MgNi2Pd9Te2 [Pm, No. 6] / r2SCAN (remark: the magnetic order is undecided) / magnetic moment 0.2 Bohr magnetons per atom
Mo5NiP2 [I4/mcm] / r²SCAN+rVV10 / magnetic moment 0.0 Bohr magnetons per atom